Computed values

1. CrTiZr$_2$Hf$_4$N$_4$ (Imm2): hybrid DFT (HSE06) (remark: doubtful: the cell and its end members may not have kept one structure) mixing enthalpy with respect to Amm2 Hf$_2$ZrTiN$_2$ and Amm2 Hf$_2$ZrCrN$_2$ 2.095 meV per atom